DFT results

With HSE06+D3(BJ), we obtain for NbSO in Pm a mean density of states in a window of roughly ±0.4 eV centred on E_F of 0.262 states/eV per atom.

Calculations on ordered ZrWAl0.75Ga0.25 in Amm2, orthorhombic (on the lattice of Zr4Nb4Al3Ga) with r2SCAN meta-GGA yield a mean density of states in a window of roughly ±0.4 eV centred on E_F of 0.511 states/eV per atom.

With r2SCAN meta-GGA, we obtain for ordered Ta4Al0.5Ga0.5Ge in P422, tetragonal a mean density of states in a window of roughly ±0.4 eV centred on E_F of 0.543 states/eV per atom.

Calculations on W3NbSi8 in P4/mmm, tetragonal with r2SCAN meta-GGA yield a mean density of states in a window of roughly ±0.4 eV centred on E_F of 0.180 states/eV per atom.

With r2SCAN+rVV10, we obtain for NbMoRuNi in P-1, triclinic a mean density of states in a window of roughly ±0.4 eV centred on E_F of 0.748 states/eV per atom.

Calculations on RhZr2 in I4/mcm, tetragonal with HSE06 hybrid DFT yield a mean density of states in a window of roughly ±0.4 eV centred on E_F of 0.835 states/eV per atom.

With DFT (PBEsol), we obtain for Y6P3TeSe2 in C2/m, monoclinic (on the lattice of Sc6P3TeSe2) a mean density of states in a window of roughly ±0.4 eV centred on E_F of 0.292 states/eV per atom.

With DFT (PBEsol), we obtain for ordered LaZnAl0.5Ga0.5 in Cm, monoclinic a mean density of states in a window of roughly ±0.4 eV centred on E_F of 0.598 states/eV per atom, a G_H of 42.04 GPa, an aggregate Young's modulus Y (VRH) of 102.5 GPa, a maximum zone-centre phonon frequency ω_max of the modelled cell of 271.2 1/cm, an excess enthalpy over a mechanical mixture of Imm2 LaZnAl and Imm2 LaZnGa of 0.657 meV atom⁻¹ and a ν_H of 0.219.

Calculations on Ta2NbAu6 in R-3m, rhombohedral with HSE06 hybrid DFT yield a mean density of states in a window of roughly ±0.4 eV centred on E_F of 0.237 states/eV per atom, a G_H of 72.59 GPa, an aggregate Young's modulus Y (VRH) of 194.6 GPa, a maximum zone-centre phonon frequency ω_max of the modelled cell of 183.5 1/cm, an excess enthalpy over a mechanical mixture of P6/mmm NbAu2 and P6/mmm TaAu2 of -2.158 meV atom⁻¹ and a ν_H of 0.340.

With DFT-LDA, we obtain for TaNb5N6 in P-6m2 a mean density of states in a window of roughly ±0.4 eV centred on E_F of 0.223 states/eV per atom.

Calculations on Ta2Nb3WC6 in P3m1, trigonal with DFT (PBEsol) yield a mean density of states in a window of roughly ±0.4 eV centred on E_F of 0.372 states/eV per atom, a G_H of 220.0 GPa, an aggregate Young's modulus Y (VRH) of 542.9 GPa, an elastic stiffness constant C11 of 614.5 GPa, an elastic stiffness constant C12 of 180.9 GPa and an elastic stiffness constant C13 of 223.3 GPa.

With rev-vdW-DF2, we obtain for Nb3MoS8 in R3m, rhombohedral a mean density of states in a window of roughly ±0.4 eV centred on E_F of 0.638 states/eV per atom.

With GFN1-xTB (tight binding), we obtain for NbW3S2Se6 in P3m1 a mean density of states in a window of roughly ±0.4 eV centred on E_F of 0.345 states/eV per atom.

With optB88-vdW, we obtain for Nb4VCrC2N4 in Cm, monoclinic (+3% biaxial strain in the (100) plane) a mean density of states in a window of roughly ±0.4 eV centred on E_F of 0.417 states/eV per atom.

With DFT (PBEsol), we obtain for In7N3Sb4 in R3, rhombohedral (at 2 GPa) a mean density of states in a window of roughly ±0.4 eV centred on E_F of 0.209 states/eV per atom.

Calculations on BaZn2AlGe in Fmm2, orthorhombic with DFT (PBEsol) yield a mean density of states in a window of roughly ±0.4 eV centred on E_F of 0.325 states/eV per atom.